DFT results

rock-salt MgTe; mBEEF; energy at which optical absorption first reaches 10 per micrometre 2.985 eV; power reflection coefficient at 589 nm 25.94 %; RI at 589 nm 3.076; 589 nm extinction coefficient 0.000; RI at 193 nm 1.737; 193 nm extinction coefficient 2.776